With HSE (33% exact exchange) defect energies in mass action, we obtain for AlSb, doped with 10^18.6 cm⁻³ Zn, grown at 600 °C with anion share 0.55 a log₁₀(p/cm⁻³) of 18.60, a log10(compensating charge concentration [cm^-3]) of 13.42 and a dopant chemical potential relative to saturation of -0.405 eV.